Simulation summary

LAK predicts that a two-dimensional (2D) nanosheet of BiFS (remark: doubtful) has a CBM depth below vacuum of 4.89 eV.
HSE06 gives the (010) surface of B4PAs2Sb (Cm) (6.8 Å film) a CBM depth below vacuum of 4.53 eV.
LDA predicts that a two-dimensional (2D) nanosheet of orthorhombic GaInSe2 (No. 51) (2L) has a CBM depth below vacuum of 4.71 eV.
HISS predicts that a hexagonal BrHOSr(11-20) slab (No. 186) (t_film = 8.3 Å) has a CBM depth below vacuum of 1.47 eV.
MGGAC gives the (11-20) surface of CaTiSb2 (R3m) (6.0 Å film) a CBM depth below vacuum of 3.33 eV.
LAK gives a trigonal BiGeLiTe3(11-20) slab (No. 156) (t_film = 6.4 Å) a CBM depth below vacuum of 4.09 eV.
r2SCAN+rVV10 predicts that a sheet of ScSbSe2Te (remark: doubtful) has a CBM depth below vacuum of 3.84 eV.
N12 gives a monoclinic Ba2GeO2S2(010) slab (No. 11) (t_film = 15.3 Å) a CBM depth below vacuum of 2.12 eV.
GGA-PBEsol gives a monoclinic Al2Te3(010) slab (No. 9) (t_film = 19.0 Å) a CBM depth below vacuum of 4.09 eV.
HISS predicts that a clinopyroxene Ge2NaO6Sc(001) slab (t_film = 5.3 Å) has a CBM depth below vacuum of 2.94 eV.
r²SCAN gives an orthorhombic INaO3(100) slab (No. 62) (t_film = 6.4 Å) a CBM depth below vacuum of 3.14 eV.
HISS gives the (11-20) surface of In5NP4 (R3m) (4.0 Å film) a CBM depth below vacuum of 3.40 eV.
BEEF-vdW gives the (010) surface of alpha-Rb2Te (Pnma) (11.0 Å film) a CBM depth below vacuum of 2.27 eV. As measured, Rb2Te (phase not stated) has an electron affinity of 0.5 eV.
GGA-PBEsol gives a rhombohedral Ba4CaTe5(11-20) slab (No. 166) (t_film = 9.6 Å) a CBM depth below vacuum of 2.62 eV.
r2SCAN+rVV10 gives a trigonal BaFeO6Te(11-20) slab (No. 149) (t_film = 10.2 Å) a CBM depth below vacuum of 5.68 eV.
rVV10 predicts that an anticotunnite Li2S(010) slab (t_film = 5.6 Å) has a CBM depth below vacuum of 2.44 eV.